Calculated properties

The Be–B complex (Be_B–B_N) in h-boron nitride was studied in HSE06 hybrid DFT (remark: B_N–Be_B(+3) may not be converged; B_N(+1) may not be converged), where its complex binding energy (positive = bound) for Fermi energy at the valence band edge equals 5.90 eV.